Simulation summary

1. Ga2In4P5As (space group Cm, no. 8), neutral V_In defect (site 1 of 4), relative to the pure elements, supercell of 36 atoms: PBEsol (remark: doubtful) defect formation energy 3.41 eV
2. CaBi2RuO6 (calcium bismuth ruthenium oxide) (space group R3, no. 146), neutral V_Bi defect (site 1 of 2), relative to the pure elements, supercell of 30 atoms: r2SCAN defect formation energy 1.19 eV
3. Sc2ZrS3 (scandium zirconium sulfide) (space group P63/mmc, no. 194), neutral V_S defect (next to 6 Sc), relative to the pure elements, supercell of 36 atoms: optPBE-vdW (remark: doubtful: it includes the strain energy of another functional's geometry) defect formation energy 3.98 eV
4. K4AuCuAs2 (potassium gold copper arsenide) (space group C2/m, no. 12), neutral Cu_i defect, relative to the pure elements, supercell of 32 atoms: r2SCAN defect formation energy 2.24 eV